| crystal | case | method | remark | result |
|---|---|---|---|---|
| low-density a-InGaZnO₄ containing one V_O, ρ = 5.53 g cm⁻³ | mean over 5 sites with 2 In + 1 Ga around the O site, Fermi level at the conduction band minimum, against ½O2 | DFT-HSE06 | a learned potential made the glass; not checked against measurements; some of its traps are shallow in r2SCAN, and may ionise in a larger cell | formation energy (charge 0) 2.90 eV |
| amorphous In-Ga-Zn oxide (In:Ga:Zn = 5:1:6) | O atom (bonded to 2 In and 2 Zn; 3.56 Å from the defect) at an O vacancy holding one H (charge +1; as H on metal; the missing O was bonded to 2 In and 2 Zn; nearest metals Zn at 2.0 Å, In at 2.3 Å, Zn at 2.4 Å, In at 2.5 Å and Zn at 2.9 Å) | DFT-r2SCAN | such values missed their lab check; a learned potential made the glass | quadrupole coupling C_Q of ¹⁷O 3.68 MHz; field-gradient asymmetry η 0.63 |